| Formula | Symmetry | System | Method | Result |
|---|---|---|---|---|
| CaAg2SiSe3S | P1, No. 1 | - | DFT-r2SCAN | electron effective mass 0.24 m_e |
| Au3Ag2Sn | R32, No. 155 | - | DFT-PBEsol | volume 17.7 Å³/atom |
| LaAsO4 | I41/a | - | DFT (LDA) | volume 12.9 Å³/atom |
| CuPt-ordered GaAlAs2 | R3m | +1.5% biaxial strain in the (0001) plane | DFT-PBEsol | calculated band gap 0.50 eV |
| Ca2HfZrSbP3 | Pm, No. 6 | -1% biaxial strain in the (001) plane | DFT-r2SCAN | longest distance from Hf to its first shell of neighbours 2.875 Å; strain normal to the (001) plane 0.784 % |
| Hg4ZnSe4Te | Imm2, No. 44 | - | MACE-MPA-0 (machine-learned potential) | lowest optical phonon at the zone centre (negative if imaginary) 15.42 cm⁻¹ |
| LiTlS | P3m1, No. 156 | - | SCAN+rVV10 | electron effective mass 0.45 m_e |
| HgZnSSe | R3m, No. 160 | -0.5% biaxial strain in the (0001) plane | DFT-PBEsol | energy relative to the unstrained cell 0.363 meV/atom; mean in-plane stress, positive in tension -0.491 GPa |
| magnesium orthosilicate | P-3m1, No. 164 | -2.4% uniaxial strain along [1-100] | DFT-r2SCAN | energy relative to the unstrained cell 2.959 meV/atom; uniaxial stress, positive in tension -3.904 GPa |
| MnP-type platinum silicide | - | +1% uniaxial strain along [001] | DFT-r2SCAN | lowest optical phonon at the zone centre (negative if imaginary) -25.79 cm⁻¹ |
| KAsF4 | C2, No. 5 | - | GW (G0W0@r2SCAN) | calculated smallest direct gap 8.611 eV |
| KHS | P21/m | - | DFT-r2SCAN | volume 23.1 Å³/atom |